First-principles data

With MGGAC, we obtain for C₂MnW [P6₃/mmc, hexagonal] (on the lattice of MnWN2) a density of states within about 0.2 eV of the Fermi energy of 0.325 states/eV per atom and a highest spin magnetic moment among all atomic sites of 2.907 Bohr magnetons.

Calculations on AgHf [P4/nmm, tetragonal] with HSE06 yield a density of states within about 0.2 eV of the Fermi energy of 0.408 states/eV per atom and an average Fermi velocity of 5.897 10⁵ m/s.

With PBEsol, we obtain for Hg₂SSe₂Zn [P3m1, trigonal] (at 3 GPa) a density of states within about 0.2 eV of the Fermi energy of 0.410 states/eV per atom.

With LDA, we obtain for Zr4RuAlC2 [P-6m2] a density of states within about 0.2 eV of the Fermi energy of 0.626 states/eV per atom.

With rVV10, we obtain for ReSe₂Te₄W₂ [P3m1, trigonal] a density of states within about 0.2 eV of the Fermi energy of 0.257 states/eV per atom.

Calculations on Zr2Si [P4/nmm] with rMS-RPBEl yield a density of states within about 0.2 eV of the Fermi energy of 0.641 states/eV per atom.

With WC, we obtain for L12 Ni3Sn [Pm-3m] (+1% biaxial strain in the (001) plane) (remark: doubtful: the average over energy may be far from the value at the Fermi level itself, and can even change the other way) a density of states within about 0.2 eV of the Fermi energy of 0.695 states/eV per atom.

With PBEsol, we obtain for MnFe5Pd2 [Pmmm] (+1% biaxial strain in the (001) plane) a density of states within about 0.2 eV of the Fermi energy of 0.824 states/eV per atom, a degree of spin polarisation around EF of -46.17 %, a highest spin magnetic moment among all atomic sites of 3.361 Bohr magnetons, a strain energy Es of 0.815 meV/atom and an average in-plane stress (tensile positive) of 1.053 GPa.

Calculations on UFe4Si4 [I4/m] (+1.2% biaxial strain in the (001) plane) with HISS (remark: not the ground state) yield a density of states within about 0.2 eV of the Fermi energy of 0.188 states/eV per atom, a degree of spin polarisation around EF of -20.76 % and a highest spin magnetic moment among all atomic sites of 2.018 Bohr magnetons.

With HSE06, we obtain for VW [R-3m] a density of states within about 0.2 eV of the Fermi energy of 0.739 states/eV per atom, an average Fermi velocity of 6.412 10⁵ m/s and an energy relative to the Cmmm phase of 380.2 meV/atom.

Calculations on AsNiZn [P4/nmm, tetragonal] with LDA yield a density of states within about 0.2 eV of the Fermi energy of 0.436 states/eV per atom.

With LDA, we obtain for YCo3B2 [P6/mmm] a density of states within about 0.2 eV of the Fermi energy of 0.531 states/eV per atom.

Calculations on FeTi₂ [I4/mmm, tetragonal] (+1% biaxial strain in the (110) plane) with SCAN+rVV10 yield a density of states within about 0.2 eV of the Fermi energy of 1.098 states/eV per atom and an average Fermi velocity of 2.570 10⁵ m/s.

Calculations on Cu₂NiSn [P4/nmm, tetragonal] with PBEsol yield a density of states within about 0.2 eV of the Fermi energy of 0.450 states/eV per atom, a modulus of rigidity (Hill average) of 41.24 GPa, a Young's modulus (Voigt–Reuss–Hill average) of 113.3 GPa, an elastic stiffness c11 of 202.0 GPa, an elastic stiffness c12 of 102.0 GPa and an elastic stiffness c13 of 143.7 GPa.

Calculations on CuGa₂Mn [P4/mmm, tetragonal] with WC yield a density of states within about 0.2 eV of the Fermi energy of 0.393 states/eV per atom, an average Fermi velocity of 4.879 10⁵ m/s, a degree of spin polarisation around EF of 17.62 %, a highest spin magnetic moment among all atomic sites of 2.294 Bohr magnetons, an E_MAE (easy axis > 0) of 0.086 meV/atom and a magnetocrystalline anisotropy constant K (K > 0 for an easy axis) of 1.052 MJ/m³.

With PBEsol, we obtain for CuMn₇N₂ [P4/mmm, tetragonal] (remark: doubtful) a density of states within about 0.2 eV of the Fermi energy of 0.898 states/eV per atom, a degree of spin polarisation around EF of -35.03 % and a highest spin magnetic moment among all atomic sites of 2.658 Bohr magnetons.

Calculations on CaGa₆Ni [P4/mmm, tetragonal] with optPBE-vdW yield a density of states within about 0.2 eV of the Fermi energy of 0.322 states/eV per atom.

With WC, we obtain for Mo₃Nb₄Ru [Pmmm, orthorhombic] a density of states within about 0.2 eV of the Fermi energy of 0.587 states/eV per atom.

Calculations on tantalum hemicarbide [I4/mcm, tetragonal] with PBEsol yield a density of states within about 0.2 eV of the Fermi energy of 0.449 states/eV per atom.

With OFR2, we obtain for HfMoSi₄Ti₄ [P4/m, tetragonal] (+2.4% uniaxial strain along [110], other dimensions held) a density of states within about 0.2 eV of the Fermi energy of 0.477 states/eV per atom.

With PBEsol, we obtain for GeNbY [I4/mmm, tetragonal] a density of states within about 0.2 eV of the Fermi energy of 1.119 states/eV per atom.

With optB88-vdW+SOC, we obtain for MnCo2Al [Fm-3m] a density of states within about 0.2 eV of the Fermi energy of 0.506 states/eV per atom, a highest spin magnetic moment among all atomic sites of 2.582 Bohr magnetons and a largest orbital moment magnitude on any atom of 0.016 Bohr magnetons.

With vdW-DF-cx, we obtain for MoNbSe₄ [Cmm2, orthorhombic] a density of states within about 0.2 eV of the Fermi energy of 0.618 states/eV per atom.

Calculations on CrMo₈ [I4/mmm, tetragonal] with PBEsol+SOC yield a density of states within about 0.2 eV of the Fermi energy of 0.638 states/eV per atom.